Crystal; Symmetry; Case; Method; Remark; Result
amorphous indium gallium oxide with an atomic In:Ga ratio of 3:1; -; "O atom (bonded to 4 In; 3.56 Å from the defect) (the lower in coupling of 2 such) at an O vacancy (charge 0; the missing O was bonded to 2 In and 1 Ga; nearest metals In at 1.9 Å, In at 2.1 Å, Ga at 2.1 Å, In at 3.4 Å and In at 3.5 Å)"; r²SCAN; "such values missed their lab check; a learned potential made the glass; it may ionize in a larger cell"; "nuclear quadrupole coupling constant C_Q of ¹⁷O -2.39 MHz; quadrupole asymmetry parameter η 0.26"
Ge(001)-(2×1) with all other surface sites capped by Cl; -; reaction SnCl4(g) → SnCl3* + Cl* (dissociative adsorption) at the two atoms of one dimer (bare Ge and bare Ge), periodic surface cell, 2.56 nm²; transition-state theory on RPBE//r2SCAN+rVV10; r2SCAN+rVV10 missed its lab check on barriers; "log10 of the gas-surface reaction rate in s⁻¹ per free site at a reactant gas pressure of 1 Torr and 300 °C -4.7; log10 of the gas-surface reaction rate in s⁻¹ per free site at a reactant gas pressure of 1 Torr and 400 °C -3.8; log10 of the gas-surface reaction rate in s⁻¹ per free site at a reactant gas pressure of 1 Torr and 500 °C -3.2"
a-InGaZnO4 terminated by OH at an areal density of 6.9 nm⁻²; -; "band of the torsion of CH3 bonded to C (mixed with the skeletal bend at N bonded to two C and Si; one mode per cell) at the reacting site before the step O-SiH2(NEt2)* + H2O → O-SiH2(OH)* + HNEt2 (earlier: SiH2(NEt2)2 binds at O-H and loses NEt2 as HNEt2), supercell cross-section 1.2 nm²"; r2SCAN+rVV10; "such values missed their lab check in r2SCAN+rVV10; one small patch, and a learned potential made the glass"; "wave number (harmonic) 345 cm^-1; harmonic wavenumber after deuteration (H → D) 286 cm^-1"
isolated Sb adatom at the A-type step (square microfacet) of Cu(111); -; -; transition-state theory on PBEsol with r2SCAN+rVV10's prefactor; the same calculation in r2SCAN+rVV10 missed its lab check on barriers; "jump rate per path over the step edge to the lower terrace at 25 °C 7.6 s⁻¹; jump rate per path over the step edge to the lower terrace at 100 °C 1400 s⁻¹; jump rate per path over the step edge to the lower terrace at 250 °C 530000 s⁻¹; jump rate per path over the step edge to the lower terrace at 400 °C 1.4e+07 s⁻¹"
V_As defect in the interface region of HfO2 on GaAs(110); -; IF 1, upper (110) GaAs face against HfO2, depth 5.0 Å in GaAs, NN: 4 Ga; TASK; "one site in one model; shallow levels aren't counted; the defect moves or rebonds away from this site"; "stable charge state at the VBM of GaAs 1 e; most stable defect charge when the Fermi energy is at the bottom of the GaAs conduction band -3 e"
Ta2C; P-3m1; Zn on Ta's site, rich limits set by the pure elements or spontaneous vacancies, ignoring other compounds; RPBE on r2SCAN geometries; not checked against measurements; "solution energy of Zn under Ta-rich conditions, relative to bulk Zn 2.96 eV; solution energy of Zn under C-rich conditions, relative to bulk Zn 1.97 eV"
BiSbTe3; P2/m; Gd on Sb's site, an ordered alloy; DD-RSH-CAM; -; "r_min(Gd–Te), charge state q = 0 3.12 Å; distance of the Gd atom from the lattice site, charge 0 0.09 Å"
O interstitial near the amorphous Al2O3/amorphous In3GaZn2O8 interface; -; 2.7 Å into the amorphous In3GaZn2O8 from interface 1, bonded to 1 In + 1 O + 1 Zn at charge +1, bonded to 2 Ga + 1 In at charge -2; HSE06; "one site in one model; the glass itself may hold the carrier; the defect moves or rebonds away from this site; not converged with the cell's size; its depth differs with its charge; this method missed its lab check; includes rebonding"; mass-weighted distortion ΔQ (+1/0) 17.9 amu^½ Å
amorphous gallium zinc oxide with an atomic Ga:Zn ratio of 1:1; -; "O atom (bonded to 1 Ga and 3 Zn; 2.75 Å from the defect) at an O vacancy (charge +2; the missing O was bonded to 2 Ga and 1 Zn; nearest metals Zn at 1.6 Å, Ga at 2.2 Å, Ga at 2.6 Å, Zn at 3.2 Å and Ga at 3.3 Å)"; r²SCAN; "not checked against measurements; a learned potential made the glass; includes a lasting rearrangement of the glass; without the cell's charged background, about 0.2 eV higher per unit of positive charge; with the core hole its sign may differ"; "initial-state contribution to the O 1s binding energy shift from the average over O atoms in the defect-free film 0.07 eV; initial-state chemical shift of the O 1s XPS binding energy from the same atom's defect-free value 0.26 eV"
4H-silicon carbide; P63mc, No. 186; C monovacancy paired with an O dopant on a C site, h and k C sites, moment 0 μB for q = 0 and 1 μB for q = -1, metastable structure for q = 0; HISS; -; "total mass-weighted distortion ΔQ (0/-1) 1.04 amu^½ Å; maximum displacement of any atom between the q = 0 and q = -1 geometries 0.09 Å"
a single Ni adatom on Mo(211); -; -; transition-state theory on RPBE with r2SCAN+rVV10's prefactor; "the same calculation in r2SCAN+rVV10 missed its lab check on barriers; the prefactor is assumed, and may be tenfold off"; "adatom-surface atom exchange rate per path at 25 °C 7.7e-13 s⁻¹; adatom-surface atom exchange rate per path at 100 °C 6.9e-08 s⁻¹; adatom-surface atom exchange rate per path at 250 °C 0.030 s⁻¹; adatom-surface atom exchange rate per path at 400 °C 41 s⁻¹"
amorphous In-Ga-Zn oxide (In:Ga:Zn = 2:1:1); -; "O atom (bonded to 2 In and 2 Ga; 3.11 Å from the defect) at an O vacancy (charge +2; the missing O was bonded to 2 In, 1 Ga and 1 Zn; nearest metals In at 2.1 Å, Ga at 2.4 Å, In at 2.7 Å, Zn at 2.7 Å and In at 3.5 Å)"; HSE06 on r2SCAN geometries; "such values missed their lab check; a learned potential made the glass"; nuclear quadrupole coupling constant C_Q of ¹⁷O 3.43 MHz
GaAlSb2; P-4m2; Hf on Al's site, an ordered alloy; G₀W₀@r2SCAN + r2SCAN+rVV10 relaxation energies; "spin-orbit coupling matters here, and is left out; less sure for a partly filled d or f shell; not converged with the cell's size; not checked against measurements"; (0/+) CTL above the VBM 0.97 eV
(111)-oriented Si slab with one Si-H bond per top atom, to which 0.9 HCl per nm² is then added; -; recoil ejection of H from the surface, single recoil event of 3.593 eV, outermost H knocked outward at 0° to the surface normal, 1 H-Si bond to the substrate, 1.15 nm² supercell at 0 K; r2SCAN molecular dynamics; -; "maximum attractive force on the departing H atom 2.92 eV/Å; H rise at F_max 0.53 Å; angle between the flight direction and the surface normal as the H comes clear 0 °; kinetic energy of the outgoing hydrogen atom transverse to the surface normal as it comes free 0.00 eV; kinetic energy in the slab upon escape of the hydrogen atom 0.03 eV; maximum slab-atom displacement d_max as the H clears the surface 0.06 Å"
hexagonal La2O3; P-3m1; Ge on La's site next to Ge on La's site, in its lowest form at each charge; HSE06; not checked against measurements; "relaxation volume of the defect with charge 0 -3.8 Å3; slope of the defect formation energy versus biaxial strain in the (001) plane (tensile positive) for charge state 0 292 meV/%; rate of change of the formation energy with uniaxial-stress tensile strain along [100], q = 0, lowest value over orientations 20 meV/%; strain derivative of the defect formation energy for uniaxial stress along [100] (tensile strain positive), charge state 0, maximum over defect orientations 64 meV/%"
V_In defect in the interface region of Al2O3 on In0.5Ga0.5As(110); -; d = 7.0 Å from interface 2 into In0.5Ga0.5As, bottom (110) face of In0.5Ga0.5As facing Al2O3, 4-fold As coordination; HISS; "one site in one model; shallow levels aren't counted; the defect moves or rebonds away from this site"; "stable charge state at the VBM of In0.5Ga0.5As 3 e; most stable defect charge when the Fermi energy is at the bottom of the In0.5Ga0.5As conduction band -3 e"